{"formula": "Ti₆IrPt", "sg": "Pm3̄, cubic", "xc": "r²SCAN", "magnitude of the spin contribution to the titanium magnetic moment in the presence of SOC [μ_B]": 0.34, "net spin moment with SOC [μB per formula unit]": 0.70}